{"formula": "trigonal KTlCl₂ (potassium thallium chloride)", "sg": "P3̄m1", "xc": "PW91", "calculated bandgap energy [eV]": 3.69}
{"formula": "orthorhombic intermetallic MoMn", "sg": "Cmmm", "case": "uniaxially strained by +0.5% along [100]", "xc": "LDA", "net magnetic moment μ [μB per atom]": 0.63}
{"formula": "tetragonal intermetallic MoCu", "sg": "P4/nmm", "xc": "PBEsol", "mass density [g/cm3]": 9.687, "mean NN distance [Å]": 2.551, "lattice parameter along the a axis [Å]": 3.158, "lattice parameter c [Å]": 5.481, "average of the 14 shortest interatomic distances from the Mo site [Å]": 2.807}
{"formula": "CdCl₂ (cadmium chloride)", "case": "2D form", "xc": "LDA", "calculated bandgap energy [eV]": 3.80}